First-principles data

| crystal | symmetry | case | method | remark | magnetic moment per atom [μB per atom] |
|---|---|---|---|---|---|
| Mn3Ni5 | No. 166 | at a pressure of 2.5 GPa | GGA-PBEsol | doubtful | 0.1 |
| C10H10FeN4O10 | No. 2 | at a pressure of 3 GPa | mTASK | - | 0.1 |
| CoNi2Pd2Cu3 | P4mm | - | r²SCAN | - | 0.4 |
| LaRuSbO6 | No. 149 | - | vdW-DF-cx | - | 0.2 |
| C4H16Cl4FeN2 | No. 14 | - | LDA+U | - | 0.1 |
| Mn2PtPdNi2 | No. 123 | - | r²SCAN | - | 1.7 |
| TaFe | No. 221 | moments at tetrahedral angles | HSE06 | - | 0.0 |
| SrPdFeBi2 | No. 22 | - | GGA-PBEsol | - | 0.0 |
| NiPd5 | No. 12 | - | r²SCAN | - | 0.5 |
| HfTiV2Se2Te6 | No. 1 | - | r2SCAN+D3(BJ)-ATM | - | 0.2 |
| Cr3WTi2C6 | No. 12 | -3% strain applied along the [010] axis | r²SCAN | - | 0.5 |
| FeCo2Ni9 | P4/mmm | at 8 GPa | optPBE-vdW | - | 0.9 |
| Tb2O3 | P-3m1 | +1% biaxial strain in the (0001) plane | r²SCAN | - | 2.4 |
| VSn2PtS8 | No. 10 | -3.6% strain applied along the [100] axis | rev-vdW-DF2 | - | 0.1 |
| Co2Fe5Pd3 | No. 10 | - | HSE06 | - | 2.2 |
| Fe6RuGe | P4/mmm | - | GGA-PBEsol | - | 1.6 |
| TiMn2Te6 | No. 12 | - | LDA | - | 0.5 |
| CaNiO2 | No. 123 | at a pressure of 12 GPa | SCAN | - | 0.0 |
| Nb2MnIr3 | Cmmm | spins parallel | HSE06 | - | 0.3 |
| BiIn2FeO6 | R3 | - | LDA | not the ground state | 0.5 |
| UCoSn5 | No. 123 | - | PBEsol+SOC | doubtful | 0.0 |
| Pb3V2O7 | No. 139 | - | HSE06 | - | 0.2 |
| V3As2 | No. 83 | biaxially strained by -3% in the (110) plane | GGA-PBEsol | - | 0.1 |
| NiAl2 | No. 225 | lattice fixed to that of PdAl2 | LDA | - | 0.0 |